Simulation summary

Within HSE06, the TiPd4 (001) surface (#87) (7.7 Å film) is found to have a theoretical band gap of 0.00 eV.

the Ag4Cu (100) surface (#129) (4.3 Å film) was studied in HSE06 (remark: doubtful: it includes the strain energy of another functional's geometry), where its surface energy equals 0.97 J/m2.

Within MACE-MPA-0 (machine-learned potential), ScPd5Ag2 (I4/mmm) is found to have a shear modulus (Hill average) of 42.60 GPa, a Young's modulus (Hill average) of 114.0 GPa, an elastic constant C11 of 152.7 GPa, an elastic constant C12 of 96.64 GPa, an elastic constant C13 of 102.5 GPa and an elastic constant C33 of 148.2 GPa.

Within PBEsol+SOC, the HfCo6Zn5 (010) surface (#65) (6.1 Å film) is found to have a work function of 4.77 eV.